Simulation summary

Task: estimate the GGA-PBE result for TiVO4 (P2).
Answer: shortest interatomic distance involving V 1.767 Å